Calculations on indium gallium titanium fluoride (InGa$_7$Ti$_8$F$_{48}$) (#2) with r2SCAN+U yield a shear modulus of 29 GPa and a Young's modulus of 65 GPa. With r2SCAN, we obtain for intermetallic Y$_2$Co$_2$Al (#71) an energy of formation of -0.27 eV/atom. With HSE06, we obtain for titanium tantalum nitride (TiTaN$_3$) (#62) an energy of formation of -1.15 eV/atom. With r2SCAN, we obtain for Ce$_2$(CN$_2$)N$_2$ (#164) a calculated band gap of 1.22 eV.